First-principles data

[r2SCAN on HSE06 geometries] wurtzite aluminum nitride (P6₃mc, no. 186), (Ga_{Al}–v_{Al}) defect complex, charge 0, spin 3/2, about Cs symmetry, nucleus: N with 3 Al at 1.86 Å, 3.37 Å from the atom with the most spin (remark: in a test radical the isotropic part was over 25% off the all-electron value): isotropic ¹⁴N hfcc = 14.8 MHz, nitrogen-14 anisotropic hyperfine parameter (A∥ − a)/2 = 8.90 MHz
[HSE06 hybrid DFT] wurtzite GaN (P63mc), Li on Ga's site next to interstitial F, charge -2, spin 1/2, about Cs symmetry, nucleus: N with 3 Ga at 1.88 to 1.93 Å, with the most spin: isotropic ¹⁴N hfcc = 35.1 MHz, nitrogen-14 anisotropic hyperfine parameter (A∥ − a)/2 = 39.0 MHz, quadrupolar coupling constant CQ for nitrogen-14 = 3.84 MHz, ηQ = 0.04, net unpaired spin inside the atomic Voronoi polyhedron = 0.804 electrons, s-projected spin magnetization within the atom's PAW sphere = 0.023 electrons